First-principles data

Crystal; Symmetry; Case; Method; Remark; Surface energy [J m⁻²]
tetragonal ZrTaC2; P4/mmm, #123; (110) surface plane, 6.9 Å thick; PET-MAD-S 1.6 (machine-learned potential); -; 1.69
rocksalt LuS; -; (110) surface plane, 5.6 Å thick; PET-OMAD-S (machine-learned potential); -; 0.81
rock-salt TiN; Fm-3m; (110) surface, 7.4 Å film; PET-OMAD-S (machine-learned potential); -; 3.04
Na2CdSnS4; I-42m; (001) surface, 16.4 Å film; r²SCAN; doubtful: it includes the strain energy of another functional's geometry; 0.79
trigonal Al3P2As; P3m1, #156; (11-20) surface plane, 7.9 Å thick; MACE-MPA-0 (machine-learned potential); -; 0.75
tetragonal Hg2MgSeTe2; I-4m2, #119; (100) surface plane, 6.9 Å thick; rSCAN; doubtful: it includes the strain energy of another functional's geometry; 0.24
RuNiAl2; P4/mmm; (110) surface, 6.3 Å film; PBEsol; -; 2.19
orthorhombic TaNbN2; Imm2, #44; (010) surface plane, 5.7 Å thick; PET-OMat-S (machine-learned potential); -; 2.92
rhombohedral CoAg; R-3m, #166; (10-10) surface plane, 6.3 Å thick; r²SCAN; doubtful: it includes the strain energy of another functional's geometry; 1.13
MgHf2O5; Cmcm; (001) surface, 10.5 Å film; MACE-MPA-0+D3(BJ) (machine-learned potential); -; 1.90
CuPt-ordered Ga2PAs; -; (11-20) surface plane, 4.0 Å thick; RPBE; doubtful: it includes the strain energy of another functional's geometry; 0.41
VTiO4; Cmmm; (100) surface, 13.0 Å film; PBE; -; 0.19
EuGe2-type BaSi2; -; (11-20) surface plane, 10.2 Å thick; RPBE; doubtful: it includes the strain energy of another functional's geometry; 0.30
YSc4N5; C2/m; (100) surface, 4.6 Å film; PBE; doubtful: it includes the strain energy of another functional's geometry; 3.19
rhombohedral In4AlN2Sb3; R3m, #160; (11-20) surface plane, 4.1 Å thick; PBE; -; 0.13
hexagonal Sc2In; P63/mmc, #194; (11-20) surface plane, 7.6 Å thick; PET-MAD-S 1.6 (machine-learned potential); -; 1.29